Sc2AsN (space group Cm, No. 8)
functional: DFT-PBEsol
formation energy: -1.38 eV per atom